First-principles data

With DFT-r2SCAN, we obtain for BaNiUS3 (Cmcm) a mean atoms-in-molecules (AIM) charge on Ba of 1.45 e, a mean atoms-in-molecules (AIM) charge on Ni of 0.24 e, a mean atoms-in-molecules (AIM) charge on U of 1.96 e and a mean atoms-in-molecules (AIM) charge on S of -1.22 e.
Calculations on CaIn2Bi5 (I4/mmm) with r2SCAN+rVV10 yield a reflectance at 450 nm of 76 %, a reflectance at 550 nm of 75 %, a reflectance at 633 nm of 78 % and a reflectance at 650 nm of 79 %.
With r2SCAN+U, we obtain for MnInF6 (P-1) a total magnetic moment per atom of 0.50 μ_B/atom.
Calculations on Ca2AlTiSi2O9F (P-1) with r2SCAN shifted to the HSE06 gap yield a refractive index extrapolated to infinite wavelength of 1.80, an electronic contribution to the dielectric constant of 3.23, a 589 nm refractive index of 1.83, an optical anisotropy Δn in the long-wavelength limit of 0.083, a Δn at 589 nm of 0.096 and an Abbe value of 36.
With DFT-r2SCAN, we obtain for V2Pd8Zn (C2/m) a Fermi-level DOS projected onto V 3d orbitals (per eV per V atom) of 1.67, a Fermi-level DOS projected onto Pd 4d orbitals (per eV per Pd atom) of 0.37 and a Fermi-level DOS projected onto Zn 3d orbitals (per eV per Zn atom) of 0.010.
With r2SCAN+rVV10, we obtain for K2VSe2S (P-1) a mean atoms-in-molecules (AIM) charge on K of 0.82 e, a mean atoms-in-molecules (AIM) charge on V of 1.42 e, a mean atoms-in-molecules (AIM) charge on Se of -1.02 e and a mean atoms-in-molecules (AIM) charge on S of -1.03 e.
With r2SCAN+U, we obtain for LiIn2CrCl6 (Fm-3m) an E_form of -1.35 eV/atom.
With DFT-HSE06, we obtain for C4H6CuN8 (P2_1/c) a calculated minimum direct energy gap of 4.03 eV.